DFT results

A pair made of a Fe substitutional on Ga and a Li substitutional on Ga in alpha-gallium mononitride (charge +1, spin 3, about Cs symmetry, nucleus: Ga with 4 N at 1.93 to 1.96 Å, 3.2 Å from the atom with the most spin, mean of 2 alike, the lower in isotropic coupling's size of 2 such) was studied in PBEsol on HSE06 geometries (remark: may be spin-contaminated; not a gapped ground state in this method; the isotropic part lacks core polarization), where its ⁶⁹Ga isotropic hyperfine coupling equals -3.85 MHz and its Ga-69 dipolar hyperfine constant A$_{dip}$ (A∥ = A$_{iso}$ + 2A_dip) equals 1.09 MHz.

A Rh substitutional on Ga in β-gallium sesquioxide [C2/m] (charge +1, spin 1/2, on the Ga site with 6 O at a mean 2.00 Å, about Cs symmetry, nucleus: Ga with 6 O at 1.92 to 2.10 Å, 3.08 Å from the atom with the most spin, mean of 2 alike) was studied in r2SCAN on HSE06 geometries (remark: the isotropic part lacks core polarization; in a test radical the isotropic part was over 25% off the all-electron value), where its ⁶⁹Ga isotropic hyperfine coupling equals -12.4 MHz and its Ga-69 dipolar hyperfine constant A$_{dip}$ (A∥ = A$_{iso}$ + 2A_dip) equals 0.41 MHz.

Within r2SCAN on HSE06 geometries, a pair made of a Ga-on-As antisite and a Ga-on-As antisite in zincblende gallium monoarsenide [F$\bar{4}$3m] (charge 0, spin 1, about Cs symmetry, nucleus: Ga with 4 Ga at 2.40 to 2.57 Å, part of the defect and with the most spin, mean of 2 alike) (remark: the ground state is unsure; the isotropic part lacks core polarization; in a test radical the isotropic part was over 25% off the all-electron value) is found to have a ⁶⁹Ga isotropic hyperfine coupling of -60.3 MHz and a Ga-69 dipolar hyperfine constant A$_{dip}$ (A∥ = A$_{iso}$ + 2A_dip) of 39.1 MHz.

Rh on Ga's site in InGaZnO4 [P2/m] (Ga and Zn ordered in rows, charge -1, spin 1/2, about Cs symmetry, nucleus: Ga with 5 O at 1.87 to 2.15 Å, 5.51 Å from the atom with the most spin) was studied in HSE06 (remark: rough, as it's sensitive to the k-mesh; the isotropic part lacks core polarization), where its ⁶⁹Ga isotropic hyperfine coupling equals 5.82 MHz and its Ga-69 dipolar hyperfine constant A$_{dip}$ (A∥ = A$_{iso}$ + 2A_dip) equals 0.46 MHz.